Calculated properties

Crystal	Case	Method	Shortest Fe–O bond length, q = +4 [Å]	Shortest Fe–O bond length, q = +3 [Å]	Shortest Fe–O bond length, q = +2 [Å]	Shortest Fe–O bond length, q = +1 [Å]	Shortest Fe–O bond length, q = 0 [Å]	Shortest Fe–O bond length, q = -1 [Å]
YAG (Y₃Al₅O₁₂)	Feᵢ center	DD-RSH-CAM	1.82	1.79	1.86	1.85	2.07	1.88